Calculated properties

We ran r2SCAN meta-GGA on a Va_Zn (q = 0) center in Y4ZnN3 (P63/mmc) (periodic cell with 48 atoms) and found that its density of states within about 0.4 eV of the Fermi level is 0.384 states/eV per atom.
When MgGa5O8 (F-43m) is calculated with SevenNet-0 (machine-learned potential), the energy of formation is -1.92 eV per atom.
When P substituting for Te (next to 1 Cd and 3 Zn) in Cd2Zn2S3Te (P3m1) (1 in 6) is calculated with r2SCAN meta-GGA (remark: doubtful), the computed widest gap near the Fermi level is 0.240 eV.
We ran PET-OMAD-S (machine-learned potential) on YIrZn (Cmcm) (remark: without LO-TO splitting) and found that its top optical phonon is 209 cm⁻¹.
We ran WC on the (001) surface of PdAg2 (I4/mmm) (5.9 Å film) and found that its computed band gap is 0.00 eV.
We ran r2SCAN+D3(BJ) on S substituting for Te (site 2 of 3) in HfPt3Se5Te3 (P3m1) (1 in 9) and found that its substitution energy is -1.40 eV.
When Pb7SnS8 (P1) is calculated with DFT (PBEsol), the lattice constant a is 8.308 Å, the lattice constant b is 8.319 Å and the lattice constant c is 11.80 Å.
We ran LAK on CaY2HfP4 (P2/m) and found that its density of states within about 0.4 eV of the Fermi level is 0.106 states/eV per atom.
We ran HISS on the (010) surface of Sc2Ge2Se5 (Cm) (10.9 Å film) (remark: doubtful: it includes the strain energy of another functional's geometry) and found that its surface energy is 0.18 J/m².
We ran DFT (PBEsol) on a SrAl2(11-20) slab (P6/mmm) (11.6 Å thin film) and found that its density of states within about 0.2 eV of the Fermi level is 0.802 states/eV per atom.
When a Ca_Zn center in ilmenite zinc metastannate (1 of 8 replaced) is calculated with HSE06 hybrid DFT, the substitution energy is -3.31 eV.
We ran DFT (PBEsol) on a CoPt4Ni(110) slab (P4/mmm) (3.8 Å thin film) and found that its density of states within about 0.2 eV of the Fermi level is 1.574 states/eV per atom, its spin polarisation near the Fermi level is -27.01 % and its largest spin moment on one atom is 2.088 μB.
When a 2H-silver(10-11) slab (10.9 Å thin film) is calculated with HSE06 hybrid DFT (remark: doubtful: it includes the strain energy of another functional's geometry), the surface energy is 0.81 J/m². In experiments on Ag (Fm-3m), the mean surface energy is 1.14 J/m² (crystal-vapour).
We ran r2SCAN+SOC on a Va_P (q = 0) center in Y8GaP3Se4 (R-3m) (periodic cell with 32 atoms) and found that its density of states within about 0.4 eV of the Fermi level is 0.328 states/eV per atom.
When a Zr5Ru(100) slab (C2/m) (5.1 Å thin film) is calculated with PBEsol+DMFT, the largest lasting moment of a d shell in the paramagnet is 0.094 μB, the largest instantaneous moment of a d shell is 1.508 μB and the mass enhancement of the quasiparticles is 1.013.
We ran HSE06 hybrid DFT on a (001) surface slab of Pd2Au4In3 (slab thickness of about 8 Å, indexed in the ordered cell, In atoms nearest the surface replaced with Ag) and found that its density of states within about 0.2 eV of the Fermi level is 0.305 states/eV per atom.
We ran MEAM (force field) on a Pd8Al(001) slab (I4/mmm) (3.9 Å thin film) and found that its surface energy is 1.73 J/m².
When an AlB2-type yttrium diboride(10-11) slab (P6/mmm) (20.5 Å thin film) is calculated with HSE12 (remark: doubtful: it includes the strain energy of another functional's geometry), the surface energy is 1.90 J/m².
When a Ru_Bi (q = 0) center (site 1 of 2) in NaRuBi2O6 (R3) (30-atom supercell, referenced to the pure elements) is calculated with PET-OMAD-S (machine-learned potential), the defect formation energy is 1.73 eV.
When a Cu_Co center in Mo2Ir3Co3 (P-6m2) (1 of 9 replaced) is calculated with DFT (PBEsol), the density of states within about 0.4 eV of the Fermi level is 0.807 states/eV per atom, the spin polarisation near the Fermi level is 0.97 %, the net spin moment of the cell is 3.885 μB and the largest spin moment on one atom is 0.610 μB.
We ran evGW0@PBEsol on Al5Ga3N4P4 (P1) and found that its computed band gap is 1.16 eV.
We ran optB88-vdW on a Ba_i (q = 0) center in Ba3Ti2PbO9 (P-3m1) (30-atom supercell, referenced to the pure elements) (remark: doubtful: it includes the strain energy of another functional's geometry) and found that its defect formation energy is 5.59 eV.
We ran DFT (PBEsol) on Hf3Ta4NbC8 (Cm) and found that its density of states within about 0.4 eV of the Fermi level is 0.281 states/eV per atom.
We ran r2SCAN meta-GGA on an isolated sheet of niobium oxide dibromide (P-1) (2-layer) and found that its mean electron mass is 0.63 electron masses.